Simulation summary

r²SCAN+rVV10 gives an antiparallel SnSe2 homobilayer switching from AbC AcB to AbC BaC stacking by interlayer sliding (under a vertical pressure of 2 GPa, sites lettered from the bottom, anions in capitals) (remark: not checked against measurements) a shear domain wall energy (Frenkel-Kontorova model) of 1.069 eV/nm, a tensile DW energy (FK model) of 1.739 eV/nm and a tensile domain wall thickness in the FK model of 4.05 nm.
rev-vdW-DF2 gives an antiparallel ZrSe2 homobilayer switching from AbC AcB to AbC BaC stacking by interlayer sliding (under a vertical pressure of 8 GPa, sites lettered from the bottom, anions in capitals) (remark: not checked against measurements; sensitive to the choice of valence shells) a shear domain wall energy (Frenkel-Kontorova model) of 1.310 eV/nm, a tensile DW energy (FK model) of 2.057 eV/nm and a tensile domain wall thickness in the FK model of 3.19 nm.
LDA predicts that R-type 2L-WSe2 in a sliding-induced stacking transition from AbA BcB to AbA CaC (under a vertical pressure of 2 GPa, sites lettered from the bottom, anions in capitals) (remark: not checked against measurements) has a shear domain wall energy (Frenkel-Kontorova model) of 1.411 eV/nm, a tensile DW energy (FK model) of 2.197 eV/nm and a tensile domain wall thickness in the FK model of 4.48 nm.
r²SCAN+rVV10 gives R-type (parallel) bilayer InSe sliding from the AbbA BccB state to the AbbA CaaC state (at +1% biaxial strain, sites lettered from the bottom, anions in capitals) (remark: not checked against measurements) a shear domain wall energy (Frenkel-Kontorova model) of 0.666 eV/nm, a tensile DW energy (FK model) of 1.107 eV/nm and a tensile domain wall thickness in the FK model of 5.80 nm.
rev-vdW-DF2 predicts that an antiparallel bilayer of SnS2 sliding from AbC AcB to AbC BaC stacking (at -4% biaxial strain, sites lettered from the bottom, anions in capitals) (remark: not checked against measurements; sensitive to the choice of valence shells) has a shear domain wall energy (Frenkel-Kontorova model) of 0.735 eV/nm, a tensile DW energy (FK model) of 1.234 eV/nm and a tensile domain wall thickness in the FK model of 6.81 nm.
LDA predicts that R-type 2L-MoSe2 in a sliding-induced stacking transition from AbA BcB to AbA CaC (under a vertical pressure of 4 GPa, sites lettered from the bottom, anions in capitals) (remark: not checked against measurements) has a shear domain wall energy (Frenkel-Kontorova model) of 1.614 eV/nm, a tensile DW energy (FK model) of 2.567 eV/nm and a tensile domain wall thickness in the FK model of 3.53 nm.
LDA predicts that a parallel bilayer of WS2 sliding from AbA BcB to AbA CaC stacking (under a vertical pressure of 1 GPa, sites lettered from the bottom, anions in capitals) (remark: not checked against measurements) has a shear domain wall energy (Frenkel-Kontorova model) of 1.302 eV/nm, a tensile DW energy (FK model) of 2.063 eV/nm and a tensile domain wall thickness in the FK model of 5.26 nm.
r²SCAN+rVV10 predicts that an antiparallel bilayer of PtS2 sliding from AbC AcB to AbC BaC stacking (under a vertical pressure of 4 GPa, sites lettered from the bottom, anions in capitals) (remark: not checked against measurements) has a shear domain wall energy (Frenkel-Kontorova model) of 1.405 eV/nm, a tensile DW energy (FK model) of 2.337 eV/nm and a tensile domain wall thickness in the FK model of 3.53 nm.
rev-vdW-DF2 predicts that an antiparallel PtSe2 homobilayer switching from AbC AcB to AbC BaC stacking by interlayer sliding (under a vertical pressure of 2 GPa, sites lettered from the bottom, anions in capitals) (remark: not checked against measurements; sensitive to the choice of valence shells) has a shear domain wall energy (Frenkel-Kontorova model) of 1.177 eV/nm, a tensile DW energy (FK model) of 1.958 eV/nm and a tensile domain wall thickness in the FK model of 3.48 nm.
LDA gives a parallel bilayer of BN sliding from Ab Bc to Ab Ca stacking (under a vertical pressure of 1 GPa, sites lettered from the bottom, anions in capitals) (remark: not checked against measurements) a shear domain wall energy (Frenkel-Kontorova model) of 0.860 eV/nm, a tensile DW energy (FK model) of 1.391 eV/nm and a tensile domain wall thickness in the FK model of 9.15 nm.
LDA gives a bilayer of α-In2Se3 (fourfold side up) on α-In2Se3 (fourfold side down) sliding from AbBcA BaCcB to AbBcA CbAaC stacking (at +2% biaxial strain, sites lettered from the bottom, anions in capitals) (remark: not checked against measurements) a shear domain wall energy (Frenkel-Kontorova model) of 0.772 eV/nm, a tensile DW energy (FK model) of 1.370 eV/nm and a tensile domain wall thickness in the FK model of 5.16 nm.
r²SCAN+rVV10 predicts that an antiparallel bilayer of HfS2 sliding from AbC AcB to AbC BaC stacking (sites lettered from the bottom, anions in capitals) (remark: not checked against measurements) has a shear domain wall energy (Frenkel-Kontorova model) of 0.684 eV/nm, a tensile DW energy (FK model) of 1.066 eV/nm and a tensile domain wall thickness in the FK model of 7.75 nm.
LDA predicts that R-type 2L-MoS2 in a sliding-induced stacking transition from AbA BcB to AbA CaC (under a vertical pressure of 2 GPa, sites lettered from the bottom, anions in capitals) (remark: not checked against measurements) has a shear domain wall energy (Frenkel-Kontorova model) of 1.435 eV/nm, a tensile DW energy (FK model) of 2.311 eV/nm and a tensile domain wall thickness in the FK model of 4.30 nm.
rev-vdW-DF2 predicts that a parallel H-MoTe2 homobilayer along the lateral displacement pathway from AbA BcB to AbA CaC (under a vertical pressure of 4 GPa, sites lettered from the bottom, anions in capitals) (remark: not checked against measurements; sensitive to the choice of valence shells) has a shear domain wall energy (Frenkel-Kontorova model) of 1.479 eV/nm, a tensile DW energy (FK model) of 2.371 eV/nm and a tensile domain wall thickness in the FK model of 3.20 nm.